DFT results

PBEsol run on tetragonal YGaAl2N4 in P-42m finished: directionally averaged hole effective mass (harmonic mean) = 1.614 mₑ, Voigt–Reuss–Hill shear modulus = 58.74 GPa, VRH Young's modulus = 157.6 GPa, elastic tensor component C11 = 215.8 GPa, elastic tensor component C12 = 137.1 GPa
PET-MAD-S 1.6 (machine-learned potential) run on hexagonal V3Cu4 in P6/mmm finished: elastic tensor component C11 = 183.5 GPa, elastic tensor component C12 = 130.2 GPa, elastic tensor component C13 = 62.11 GPa, elastic tensor component C33 = 231.2 GPa, elastic tensor component C44 = -7.38 GPa
HSE06+D3(BJ) run on monoclinic AsSeCl in C2/m, at p = 1 GPa finished: calculated minimum direct band gap = 1.757 eV
HSE06 run on trigonal ZrTi2SSe5 in P3m1 (remark: doubtful) finished: calculated minimum direct band gap = 0.805 eV
PBEsol run on TiPtHg in P4/nmm finished: calculated band gap = 0.00 eV
PBEsol run on γ′-Pt3Al, +1.6% equibiaxial strain in (110) finished: lowest zone-center optical phonon frequency (negative if imaginary) = 88.29 cm-1
HSE06 run on trigonal CMo2 in P-3m1, +1.5% (10-10) biaxial strain, out-of-plane dimension fixed (remark: without LO-TO splitting) finished: top zone-centre optical mode = 620 cm-1
r2SCAN run on rhombohedral Pb6CdSTe6 in R3m, -0.75% equibiaxial strain in (0001) finished: E_strained − E_unstrained = 0.768 meV per atom, mean biaxial stress (tension positive) = -0.508 GPa